Calculated properties

Q: What does HSE06 give for a defect pair of an O atom occupying a N lattice site and an O atom occupying a N lattice site in AlN (charge -1, spin 1/2, about C1 symmetry, nucleus: Al with 3 N at 1.94 to 1.98 Å and 1 Al at 2.54 Å, 3.0 Å from the atom with the most spin) (remark: this charge is never the stable one; the isotropic part lacks core polarization)?
A: The smallest-magnitude principal value of the ²⁷Al hyperfine tensor is -46.1 MHz, the ²⁷Al principal hyperfine constant Aii (middle in magnitude) is -79.9 MHz and the aluminum-27 A-tensor principal value with the largest magnitude is -86.8 MHz.